DFT results

L10 PdPt (space group P4/mmm), neutral Pd vacancy, 32-atom cell
functional: PBE
remark: doubtful
N(E) within ~0.4 eV of E_F: 1.523 states/eV per atom

TiMoS₃Se (space group P3m1), substitutional arsenic on the sulfur site (site 3 of 3), 1 of 12 replaced
functional: LDA
N(E) within ~0.4 eV of E_F: 0.363 states/eV per atom

delta′-niobium nitride, neutral nitrogen-site vacancy, 36-atom supercell
functional: RPBE
N(E) within ~0.4 eV of E_F: 0.290 states/eV per atom

ordered Sn₀.₁₂₅Si₀.₈₇₅ (space group R3), neutral silicon-site vacancy (next to 3 Si), Si-rich case, periodic cell with 32 atoms
functional: LDA
remark: doubtful: it includes the strain energy of another functional's geometry
formation energy: 1.15 eV

ordered Ga₀.₅Al₀.₅Sb (space group R3m)
functional: LDA
lattice parameter a: 4.307 Å
c-axis length: 21.12 Å

ordered Ta₀.₅Nb₀.₅Cr₂ (space group P6₃mc)
functional: MACE-MPA-0 (machine-learned potential)
mixing energy relative to TaCr₂ and NbCr₂ in the P63/mmc structure: 3.287 meV/atom

(001) B1 indium phosphide surface, 5.5 Å slab
functional: LDA
N(E) within ~0.2 eV of E_F: 0.682 states/eV per atom

(110) RuNiCu₃ surface (space group I4mm), 5.3 Å slab
functional: LDA
vacuum work function: 5.03 eV

(112̄0) NiFe surface (space group P6̄m2), 4.9 Å slab
functional: PET-OMat-S (machine-learned potential)
E_surf: 2.39 J/m²

ordered K₀.₅Na₀.₅LaTi₂O₆ (space group Imm2)
functional: RPBE
remark: doubtful: it includes the strain energy of another functional's geometry
mixing energy relative to KLaTi₂O₆ and NaLaTi₂O₆ in the Amm2 structure: 1.276 meV/atom

Ga2BAs3 (space group Cm), neutral B interstitial, 30-atom cell
functional: LDA
calculated maximum gap around the Fermi energy: 0.360 eV
calculated E_gap (HOMO-LUMO): 0.000 eV

(001) rocksalt hafnium carbide surface (space group Fm3̄m), 6.9 Å slab
functional: LDA
E_surf: 2.15 J/m²
experiment: HfC (phase not stated): mean surface energy = 2.13 J/m² (1723 K, multiphase equilibrium)